DFT results

B3LYP-D4/C-PCM with no outer waters run on [Pd(C2H3O2)(OH)(H2O)2] species in an aqueous medium, square planar, singlet, ligand bound by 1 carboxyl O; ligand, in any protonation state: acetate finished: highest normal-mode frequency (harmonic) = 3792 cm⁻¹
B3LYP-D4/C-PCM with no outer waters run on [Ni(C3H4N2)2(OH)(H2O)3]+ in aqueous media, octahedral, triplet, ligand bound by 2 ring N, protonated at ring N ×2; ligand, in any protonation state: pyrazole finished: highest normal-mode frequency (harmonic) = 3830 cm⁻¹
B3LYP-D4/C-PCM with no outer waters run on [Pb(C2H7O7P2)(H2O)4]+ in aqueous media, distorted pentagonal pyramidal, singlet, ligand bound by 2 phosphoryl O, protonated at alcohol O and phosphoryl O ×3; ligand, in any protonation state: 1-hydroxyethane-1,1-diphosphonate finished: highest normal-mode frequency (harmonic) = 3819 cm⁻¹
B3LYP-D4/C-PCM with no outer waters run on [Co(C5H7O2)(OH)(H2O)3]+ in aqueous media, octahedral, singlet, ligand bound by 2 carbonyl O; ligand, in any protonation state: acetylacetonate finished: highest normal-mode frequency (harmonic) = 3797 cm⁻¹
B3LYP-D4/C-PCM with no outer waters run on [Zr(C6H10NO4)(OH)(H2O)2] species in an aqueous medium, capped octahedral, singlet, ligand bound by 2 alcohol O, 1 amine N and 1 carboxyl O; ligand, in any protonation state: bicinate finished: highest normal-mode frequency (harmonic) = 3838 cm⁻¹
B3LYP-D4/C-PCM with no outer waters run on [Pt(C5H7O2)(OH)(H2O)] species in an aqueous medium, square planar, singlet, ligand bound by 2 carbonyl O; ligand, in any protonation state: acetylacetonate (remark: a structure keeps a stray imaginary mode) finished: highest normal-mode frequency (harmonic) = 3784 cm⁻¹
B3LYP-D4/C-PCM with no outer waters run on aqueous [Fe(C2H3N3)2(OH)(H2O)3]²⁺, octahedral, sextet, ligand bound by 2 ring N, protonated at ring N ×2; ligand, in any protonation state: 1,2,4-triazole finished: highest normal-mode frequency (harmonic) = 3816 cm⁻¹
B3LYP-D4/C-PCM with no outer waters run on aqueous [Cu(C3H5O3)(H2O)2], distorted T-shaped, singlet, ligand bound by 1 carboxyl O, protonated at alcohol O; ligand, in any protonation state: L-lactate finished: highest normal-mode frequency (harmonic) = 3814 cm⁻¹
B3LYP-D4/C-PCM with no outer waters run on [Ru(C6H5O7)(OH)(H2O)2] species in an aqueous medium, octahedral, triplet, ligand bound by 1 alcohol O and 2 carboxyl O, protonated at carboxyl O; ligand, in any protonation state: citrate finished: highest normal-mode frequency (harmonic) = 3798 cm⁻¹
B3LYP-D4/C-PCM with no outer waters run on [La(SO4)(OH)(H2O)6] species in an aqueous medium, distorted dodecahedral, singlet, ligand bound by 1 sulfuryl O; ligand, in any protonation state: sulfate finished: highest normal-mode frequency (harmonic) = 3840 cm⁻¹
B3LYP-D4/C-PCM with no outer waters run on aqueous [GeCl2(H2O)], trigonal pyramidal, singlet finished: highest normal-mode frequency (harmonic) = 3773 cm⁻¹
B3LYP-D4/C-PCM with no outer waters run on [Ce(C10H13N2O8)(H2O)2] species in an aqueous medium, distorted dodecahedral, doublet, ligand bound by 2 amine N and 4 carboxyl O, protonated at carboxyl O; ligand, in any protonation state: ethylenediaminetetraacetate finished: highest normal-mode frequency (harmonic) = 3837 cm⁻¹
B3LYP-D4/C-PCM with no outer waters run on aqueous [Cu(C10H8N2)(H2O)4]²⁺, octahedral, doublet, ligand bound by 2 ring N; ligand, in any protonation state: 2,2′-bipyridine finished: highest normal-mode frequency (harmonic) = 3842 cm⁻¹
B3LYP-D4/C-PCM with no outer waters run on aqueous [CeF3(OH)(H2O)2]⁻, roughly octahedral, doublet finished: highest normal-mode frequency (harmonic) = 3825 cm⁻¹
B3LYP-D4/C-PCM with no outer waters run on [Au(C3H4N2)2]+ in aqueous media, linear, singlet, ligand bound by 2 ring N, protonated at ring N ×2; ligand, in any protonation state: pyrazole finished: highest normal-mode frequency (harmonic) = 3598 cm⁻¹
B3LYP-D4/C-PCM with no outer waters run on aqueous [Y(C3H3O4)(H2O)7]²⁺, square antiprismatic, singlet, ligand bound by 1 carboxyl O, protonated at carboxyl O; ligand, in any protonation state: malonate finished: highest normal-mode frequency (harmonic) = 3835 cm⁻¹
B3LYP-D4/C-PCM with no outer waters run on aqueous [Co(C2H6NO)(H2O)4]²⁺, octahedral, singlet, ligand bound by 1 alcohol O and 1 amine N; ligand, in any protonation state: ethanolamine finished: highest normal-mode frequency (harmonic) = 3788 cm⁻¹
B3LYP-D4/C-PCM with no outer waters run on aqueous [Ru(C2H4NO2)(OH)(H2O)3], octahedral, singlet, ligand bound by 1 amine N and 1 carboxyl O; ligand, in any protonation state: glycinate finished: highest normal-mode frequency (harmonic) = 3819 cm⁻¹
B3LYP-D4/C-PCM with no outer waters run on [Ce(C4H4O6)(OH)(H2O)5] species in an aqueous medium, distorted pentagonal bipyramidal, doublet, ligand bound by 1 carboxyl O, protonated at alcohol O ×2; ligand, in any protonation state: L-tartrate finished: highest normal-mode frequency (harmonic) = 3866 cm⁻¹
B3LYP-D4/C-PCM with no outer waters run on [Zr(C7H4O3)(H2O)6]2+ cation in aqueous media, square antiprismatic, singlet, ligand bound by 1 carboxyl O and 1 phenolic O; ligand, in any protonation state: salicylate finished: highest normal-mode frequency (harmonic) = 3813 cm⁻¹